First-principles data

Ca8MgN4 (space group I4/m) by DFT-r2SCAN => average Bader volume of Ca 16.1 Å^3, average Bader volume of Mg 64.4 Å^3, average Bader volume of N 22.8 Å^3
Mg2In2Te5 (space group P-3m1) by r2SCAN+rVV10 => average Bader volume of Mg 6.8 Å^3, average Bader volume of In 24.5 Å^3, average Bader volume of Te 45.6 Å^3
VCr2C2 (space group Cmcm) by DFT-r2SCAN => average Bader volume of V 8.2 Å^3, average Bader volume of Cr 9.3 Å^3, average Bader volume of C 10.6 Å^3
Sc2RhAl8 (space group P4/mmm) by DFT-r2SCAN => average Bader volume of Sc 11.6 Å^3, average Bader volume of Rh 36.1 Å^3, average Bader volume of Al 15.9 Å^3
YScGa3 (space group Cmcm) by DFT-r2SCAN => average Bader volume of Y 16.7 Å^3, average Bader volume of Sc 13.0 Å^3, average Bader volume of Ga 24.3 Å^3
KNd3Te8 (space group P21/c) by r2SCAN+rVV10 => average Bader volume of K 21.8 Å^3, average Bader volume of Nd 20.9 Å^3, average Bader volume of Te 39.2 Å^3
Bi2CdNpO8 (space group Cmmm) by DFT-r2SCAN => average Bader volume of Bi 15.6 Å^3, average Bader volume of Cd 15.2 Å^3, average Bader volume of Np 14.2 Å^3, average Bader volume of O 14.7 Å^3
La5Si3P (space group P63/mcm) by DFT-r2SCAN => average Bader volume of La 24.6 Å^3, average Bader volume of Si 37.1 Å^3, average Bader volume of P 26.8 Å^3